We ran ωB97X-D3(BJ) on the product complex of the gas-phase reaction Ta(N(CH3)2)5 + SiH3OH → Ta(N(CH3)2)4(OSiH3) + HN(CH3)2 (singlet; second reactant: a molecular model of a lone silanol, in its smallest model; surface modeled: silica) and found that its Ta-N internuclear distance for the bond broken in going from reactants to products is 2.46 Å, its Mayer bond order (MBO) of the Ta–N bond cleaved during the reaction is 0.31, its H-O internuclear distance for the bond broken in going from reactants to products is 2.21 Å, its Mayer bond order (MBO) of the H–O bond cleaved during the reaction is 0.00, its Ta–O separation for the bond created by the reaction is 2.01 Å and its Mayer bond order for the tantalum–oxygen bond established in the course of the reaction is 0.78.